[ωB97M-V//ωB97X-D3(BJ)] gaseous MnCp(C2Me2)(CO), name: (2-butyne)(carbonyl)(cyclopentadienyl)manganese (remark: a ground state's spin is unsure): 2S+1 (ground state) = 3
[ωB97M-V//ωB97X-D3(BJ)] gaseous W(OH)3Cl2: multiplicity of the electronic ground state = 2
[ωB97M-V//ωB97X-D3(BJ)] gaseous WCl5(py)⁺, cation of: pentachloro(pyridine)tungsten: 2S+1 (ground state) = 1
[ωB97M-V//ωB97X-D3(BJ)] gaseous Ni(CH3CH(CH3)O)(acac), acac: acetylacetonate: multiplicity of the electronic ground state = 3